Simulation summary

Q: What does TASK give for Zn3STe2 in Imm2?
A: The m_h* (harmonic average over directions) is 0.313 m₀.

Task: estimate the PBEsol result for vacancy-ordered double perovskite Cs2PtCl6 in Fm-3m (at 4 GPa).
Answer: lattice constant a 9.571 Å, mass density 5.104 g/cm³, nearest-neighbor distance averaged over all atoms 2.552 Å, shortest Pt nearest-neighbour distance 2.314 Å, maximum first-shell bond length around platinum 2.314 Å and relative volume change -16.92 %
Measurements on Cs2PtCl6 (Fm-3m) at ambient pressure find a density of 4.197 g/cm³. Measurements on Cs2PtCl6 (cubic, Fm-3m) at ambient pressure find a = 10.19 Å (powder X-ray diffraction).

Q: What does r2SCAN give for In2SnS5 in P1 (remark: without LO-TO splitting)?
A: The highest Γ-point phonon frequency is 384 cm⁻¹.

Q: What does r2SCAN give for HfZn3 in Pm-3m?
A: The cell volume per atom is 16.0 Å3/atom.

Q: What does LDA give for ZrAuGa in F-43m?
A: The cell volume per atom is 19.6 Å3/atom.

Task: estimate the PET-OMat-S (machine-learned potential) result for HfVGa in P4/nmm (remark: without LO-TO splitting).
Answer: highest Γ-point phonon frequency 269 cm⁻¹

Q: What does rVV10 give for Pb2CdI6 in P-31m (-2.25% (0001) biaxial strain)?
A: The energy relative to the unstrained structure is 4.223 meV/atom and the average in-plane normal stress (+ tensile, − compressive) is -0.752 GPa.

Q: What does PBEsol give for YCu3Si2 in Cmmm?
A: The polycrystalline P-wave velocity is 5.857 km/s, the aggregate shear-wave velocity V_S is 3.256 km/s and the Θ_D (elastic) is 444.2 K.